compound & space group & case & method & remark & γ_surf [J m⁻²] \\
\hline
cubic MgZrPtPd & F-43m & (110) surface, 13.7 Å film & r²SCAN+D3(BJ)+SOC & doubtful: it includes the strain energy of another functional's geometry & 1.8 \\
Sc5Pd4Au & P4/mmm & (101) surface, 12.8 Å film & DFT-PBEsol & - & 1.7 \\
hexagonal Bi3Se3O & P63/m & (0001) surface, 15.1 Å film & DFT-PBEsol & - & 0.2 \\
tetragonal MgInSnBi & P4mm & (110) surface, 9.7 Å film & DFT-r2SCAN & doubtful: the cells may differ in a second way, such as a distortion that only some of them made, so their differences needn't come from the stated change & 0.3 \\
tetragonal ReGa3 & P42/mnm & (100) surface, 9.7 Å film & SevenNet-l3i5 (machine-learned potential) & - & 1.4 \\
rhombohedral Ti2InN & R-3m & (11-20) surface, 9.2 Å film & DFT-PBEsol & - & 1.9 \\
monoclinic Rb2CaZn2Se4 & C2/m & (010) surface, 6.2 Å film & DFT-r2SCAN & - & 0.6 \\
monoclinic HgGa2Se2 & C2/m & (010) surface, 3.7 Å film & DFT-PBEsol & - & 0.4 \\
RhNi & I41/amd & (100) surface, 7.2 Å film & DFT (LDA) & doubtful: it includes the strain energy of another functional's geometry & 2.9 \\
trigonal Au2In6Sn & P-3m1 & (10-10) surface, 16.1 Å film & DFT-r2SCAN & - & 0.6 \\
laurionite-type SrHOI & - & (010) surface, 8.4 Å film & r²SCAN+D3(BJ) & - & 0.6 \\
tetragonal CeCu2Si2 & I4/mmm & (100) surface, 6.0 Å film & DFT-PBEsol & - & 1.8 \\